The V_S^{0} defect (site 3 of 3) in ordered MoS1.5Te0.5 (space group P3m1, trigonal) (24-atom supercell) was studied in DFT-LDA, where its computed HOMO-LUMO energy gap ΔE_HL equals 0.000 eV. InGaPAs (space group Pmm2, orthorhombic) was studied in DFT-LDA, where its computed HOMO-LUMO energy gap ΔE_HL equals 0.064 eV. The Mg_i^{0} defect in ordered MgS0.5Se0.5 (space group R-3m, rhombohedral) (28-atom supercell) was studied in HSE06@PBE (remark: doubtful), where its computed HOMO-LUMO energy gap ΔE_HL equals 0.489 eV. Within HSE06@PBE, the S_Sb^{0} defect in K2Sb2ZrS6 (space group P-3, trigonal) (33-atom supercell) is found to have a computed HOMO-LUMO energy gap ΔE_HL of 1.002 eV, a total magnetic moment per cell of 1 μ_B and a maximum local spin moment of 0.164 μ_B. N substituting for O (next to 2 Mg) in MgSn4GeO6 (space group Pmm2) (1 in 12) was studied in optB88-vdW, where its computed HOMO-LUMO energy gap ΔE_HL equals 0.000 eV. The V_Cl^{0} defect in rock-salt thallous chloride (space group Fm-3m, cubic) (32-atom supercell) was studied in optB88-vdW, where its computed HOMO-LUMO energy gap ΔE_HL equals 0.000 eV. Within GFN1-xTB (tight binding), the V_W^{0} defect (site 4 of 4) in ordered WS1.5Se0.5 (space group Pmm2, orthorhombic) (24-atom supercell) is found to have a computed HOMO-LUMO energy gap ΔE_HL of 0.000 eV. The O_N defect in rhenium nitride tetrachloride (ReNCl4) (space group I4, tetragonal) (1 out of 4) was studied in hybrid DFT (HSE06), where its computed HOMO-LUMO energy gap ΔE_HL equals 1.036 eV, its total magnetic moment per cell equals 0.998 μ_B and its maximum local spin moment equals 0.797 μ_B. Within PBEsol0, the Br_S defect (site 4 of 4) in ordered W0.25Mo0.75S2 (space group P-6m2, hexagonal) (1 out of 24) is found to have a computed HOMO-LUMO energy gap ΔE_HL of 0.000 eV. Within hybrid DFT (HSE06), the V_Ge^{0} defect (site 2 of 2) in Ge3As4 (space group P31c, trigonal) (28-atom supercell) is found to have a computed HOMO-LUMO energy gap ΔE_HL of 0.108 eV. Within DFT (PBEsol), the Cd_Al defect (next to 3 P and 1 Sb) in ordered AlP0.5Sb0.5 (space group Pmm2, orthorhombic) (1 out of 12) is found to have a computed HOMO-LUMO energy gap ΔE_HL of 0.000 eV. Within HSE06@PBE, a neutral In vacancy in InGa3N4 (space group P63mc) (32-atom cell) is found to have a computed HOMO-LUMO energy gap ΔE_HL of 0.961 eV, a total magnetic moment per cell of 3 μ_B and a maximum local spin moment of 0.260 μ_B. Within DFT-LDA, Ge substituting for Ga (site 1 of 2) in In2Ga2Se3Te (space group P3m1) (25% Ge) is found to have a computed HOMO-LUMO energy gap ΔE_HL of 0.000 eV. Within mBJ, N substituting for O (site 2 of 2) in GaAlO3 (space group R32) (16.7% N) is found to have a computed HOMO-LUMO energy gap ΔE_HL of 3.187 eV. Within PBE+D3, a neutral Sb-on-Se antisite in Sb2Se2Te (space group R-3m) (35-atom cell) is found to have a computed HOMO-LUMO energy gap ΔE_HL of 0.000 eV. Within DFT (r2SCAN), the V_Ge^{0} defect (site 6 of 9) in ordered Ge0.75Si0.25 (space group Cm, monoclinic) (36-atom supercell) is found to have a computed HOMO-LUMO energy gap ΔE_HL of 0.000 eV. Within PBE+D3, the P_S defect in Ga4TeSe2S (space group P3m1, trigonal) (1 out of 4) is found to have a computed HOMO-LUMO energy gap ΔE_HL of 0.000 eV. The Al_Sb^{0} defect (next to 4 Ga) in Ga2Al3As3Sb2 (space group P1, triclinic) (30-atom supercell) was studied in DFT (PBE), where its computed HOMO-LUMO energy gap ΔE_HL equals 0.000 eV. Within DFT (PBE), ordered Sn0.375Si0.125Ge0.5 (space group Cm, monoclinic) is found to have a computed HOMO-LUMO energy gap ΔE_HL of 0.000 eV. Within BLYP, the V_S^{0} defect (next to 3 Sn) in TiSn3S8 (space group R-3m, rhombohedral) (24-atom supercell) is found to have a computed HOMO-LUMO energy gap ΔE_HL of 0.170 eV. The Cu_i^{0} defect in Zn2HgSeTe2 (space group P3m1, trigonal) (24-atom supercell) was studied in revPBE, where its computed HOMO-LUMO energy gap ΔE_HL equals 0.000 eV. Within DFT (PBE), Ta2Nb2AsP3 (space group Cm, monoclinic) is found to have a computed HOMO-LUMO energy gap ΔE_HL of 0.000 eV. A neutral As-on-Sb antisite (site 2 of 4) in In3Al3As2Sb4 (space group P3m1) (48-atom cell) was studied in DFT (PBEsol), where its computed HOMO-LUMO energy gap ΔE_HL equals 0.000 eV. Pb4SSe2Te (space group Pmm2, orthorhombic) was studied in DFT (PBEsol), where its computed HOMO-LUMO energy gap ΔE_HL equals 0.070 eV.